Calculated properties

An In atom (bonded to 5 O; 3.37 Å from the defect) at interstitial H (charge +1; as a hydroxyl; nearest metals Zn at 2.4 Å, In at 2.6 Å, In at 2.7 Å, Ga at 2.9 Å and In at 3.4 Å) in InGaZnO4 (amorphous, low density, 5.53 g/cm³) was studied in r²SCAN (remark: such values missed their lab check, which had only other elements; a learned potential made the glass; includes a lasting rearrangement of the glass), where its nuclear quadrupole interaction constant C_Q(¹¹⁵In) equals 173 MHz and its electric field gradient asymmetry parameter equals 0.36.